{"formula": "Sc3Ir3SiP2", "sg": "P-62m, #189", "xc": "phonons alone in PBEsol, at 300 K", "300 K mean free path of conduction electrons [nm]": 4.6}
{"formula": "ThGa2", "sg": "P6/mmm, #191", "xc": "phonons alone in r2SCAN, at 300 K", "300 K mean free path of conduction electrons [nm]": 17.6}
{"formula": "MgPd2In", "sg": "Fm-3m", "xc": "phonons alone in PBEsol, at 300 K", "300 K mean free path of conduction electrons [nm]": 15.8}
{"formula": "Y2CCl", "sg": "R-3m", "xc": "phonons alone in r2SCAN, at 300 K", "300 K mean free path of conduction electrons [nm]": 5.7}